compound, symmetry, method, remark, mixing energy relative to Ga4NPAs2 and Al4NPAs2 in the I-42m structure [meV/atom]
Al2Ga2NPAs2, "C2, no. 5", rSCAN, doubtful: it includes the strain energy of another functional's geometry, -2.117